{"compound": "LaFeIn5", "space_group": "P4/mmm", "system": "neutral native La interstitial (La_i), 28-atom cell", "method": "HSE06", "remark": "not the ground state", "density of states within about 0.4 eV of the Fermi level [states/eV per atom]": 0.343, "spin polarisation near the Fermi level [%]": 0.23, "net spin moment of the cell [μB]": 10.91, "largest spin moment on one atom [μB]": 2.877}
{"compound": "Ta2WMo", "space_group": "Fm-3m", "system": "V substituting for Mo, 1 in 8", "method": "r²SCAN", "density of states within about 0.4 eV of the Fermi level [states/eV per atom]": 0.792}
{"compound": "BaLa2Pt", "space_group": "R-3m", "system": "neutral interstitial H atom (H_i), 28-atom cell", "method": "HSE12s", "density of states within about 0.4 eV of the Fermi level [states/eV per atom]": 1.190}
{"compound": "Mg2CoAl3", "space_group": "P6_3/mmc", "system": "neutral Mg-on-Co antisite (Mg_Co), 36-atom cell", "method": "PBEsol", "density of states within about 0.4 eV of the Fermi level [states/eV per atom]": 0.426}
{"compound": "SnNi3S2Se2", "space_group": "C2", "system": "neutral S vacancy (V_S), 32-atom cell", "method": "PBEsol", "density of states within about 0.4 eV of the Fermi level [states/eV per atom]": 0.784}
{"compound": "Ba2Au5Ag5", "space_group": "Pmmm", "system": "neutral Ag vacancy (next to 3 Ag and 5 Au), 24-atom cell", "method": "PBEsol", "density of states within about 0.4 eV of the Fermi level [states/eV per atom]": 0.385}
{"compound": "MgIr4Zn2Ga", "space_group": "P4/mmm", "method": "r2SCAN+SOC", "density of states within about 0.4 eV of the Fermi level [states/eV per atom]": 0.561}
{"compound": "D024 TiPd3", "method": "optB88-vdW", "density of states within about 0.4 eV of the Fermi level [states/eV per atom]": 0.552}
{"compound": "ZrNbB2", "space_group": "C2", "system": "C substituting for B (C_B) (9-fold site), 1 in 14", "method": "MS-PBEl", "density of states within about 0.4 eV of the Fermi level [states/eV per atom]": 0.351}
{"compound": "fcc iron", "space_group": "Fm-3m", "experiment": "ordered moment = 0.7 μB (γ (fcc), for Fe, approximate, metastable γ-Fe at low temperature)", "method": "LDA (VWN)", "density of states within about 0.4 eV of the Fermi level [states/eV per atom]": 1.562, "spin polarisation near the Fermi level [%]": -30.36, "largest spin moment on one atom [μB]": 2.567}
{"compound": "Yb3PbO", "space_group": "Pm-3m", "system": "Sc substituting for Yb (Sc_Yb), 16.7% Sc", "method": "revTPSS", "density of states within about 0.4 eV of the Fermi level [states/eV per atom]": 0.451}
{"compound": "CsCl-type PdAl", "system": "Pt substituting for Al (Pt_Al), 1 in 16", "method": "optB88-vdW", "density of states within about 0.4 eV of the Fermi level [states/eV per atom]": 0.296}